DFT results

Cu₂Te₂Se [P-1]; r2SCAN meta-GGA; shear modulus G: 17 GPa; tensile modulus: 44 GPa
Cs6Sn43H6 [R32]; r2SCAN meta-GGA; shear modulus G: 15 GPa; tensile modulus: 37 GPa
SrTa₂O₆ [P4/mmm]; r2SCAN meta-GGA; shear modulus G: 101 GPa; tensile modulus: 263 GPa
LaVO4 [P21/c]; r²SCAN+U; shear modulus G: 42 GPa; tensile modulus: 112 GPa
Bi₆Mo₂TeO₁₈ [P1]; r2SCAN meta-GGA; shear modulus G: 51 GPa; tensile modulus: 117 GPa
Tc₂GaAlGe₂ [P4mm]; r2SCAN meta-GGA; shear modulus G: 145 GPa; tensile modulus: 345 GPa
Cs2BiSb [P21]; r²SCAN+rVV10; shear modulus G: 5 GPa; tensile modulus: 13 GPa
LaSiO [R-3m]; r2SCAN meta-GGA; shear modulus G: 55 GPa; tensile modulus: 139 GPa
La₃GaN₄ [Pmc2₁]; r2SCAN meta-GGA; shear modulus G: 41 GPa; tensile modulus: 107 GPa
Ba₃TiO₅ [Amm2]; r2SCAN meta-GGA; shear modulus G: 46 GPa; tensile modulus: 119 GPa
Sc₂PoS₂ [Immm]; r²SCAN+rVV10; shear modulus G: 32 GPa; tensile modulus: 81 GPa
WMo2Re [Fm-3m]; r2SCAN meta-GGA; shear modulus G: 146 GPa; tensile modulus: 379 GPa
HfAs₂S₂ [P-3m1]; r²SCAN+rVV10; shear modulus G: 25 GPa; tensile modulus: 59 GPa
NaAlSb4 [Pnma]; r²SCAN+rVV10; shear modulus G: 16 GPa; tensile modulus: 40 GPa
ZnBe2Te3 [I-4m2]; r2SCAN meta-GGA; shear modulus G: 35 GPa; tensile modulus: 87 GPa
Mg2MnF6 [P42/mnm]; r²SCAN+U; shear modulus G: 44 GPa; tensile modulus: 115 GPa
Be₂SnGeP₄ [I-4]; r2SCAN meta-GGA; shear modulus G: 62 GPa; tensile modulus: 149 GPa
Y₃Zn₂Al₂Si₄ [P6₃/mmc]; r2SCAN meta-GGA; shear modulus G: 61 GPa; tensile modulus: 149 GPa
Ti₃Mn₄FeCo₄Ge₄ [R3m]; r2SCAN meta-GGA; shear modulus G: 109 GPa; tensile modulus: 266 GPa
In₄Se₂S₃ [C2/m]; r²SCAN+rVV10; shear modulus G: 28 GPa; tensile modulus: 72 GPa
DyGaO₃ [R3m]; r2SCAN meta-GGA; shear modulus G: 71 GPa; tensile modulus: 188 GPa
BeSiSb₂ [I-42d]; r²SCAN+rVV10; shear modulus G: 45 GPa; tensile modulus: 109 GPa
Ta₆C₅ [R-3m]; r²SCAN+D4; shear modulus G: 204 GPa; tensile modulus: 505 GPa
CuGaS₂ [Pna2₁]; r2SCAN meta-GGA; shear modulus G: 39 GPa; tensile modulus: 102 GPa
NaCa₃Nb₄O₁₂ [Pm]; r2SCAN meta-GGA; shear modulus G: 89 GPa; tensile modulus: 228 GPa
Ti5Pt3 [P63/mcm]; DFT (PBEsol); shear modulus G: 62 GPa; tensile modulus: 166 GPa
Ag2ZnI4 [Fd-3m]; r²SCAN+rVV10; shear modulus G: 9 GPa; tensile modulus: 25 GPa
Al₃CrS₆ [R3]; r2SCAN meta-GGA; shear modulus G: 52 GPa; tensile modulus: 127 GPa
B7O3N5 [R3m]; r2SCAN meta-GGA; shear modulus G: 310 GPa; tensile modulus: 710 GPa
Cs₆Rb₂HfSnO₈ [P2₁]; r2SCAN meta-GGA; shear modulus G: 11 GPa; tensile modulus: 28 GPa
TaVO₄ [P4₂]; r²SCAN+U; shear modulus G: 100 GPa; tensile modulus: 260 GPa
Al₂S₃ [Cc]; r2SCAN meta-GGA; shear modulus G: 26 GPa; tensile modulus: 63 GPa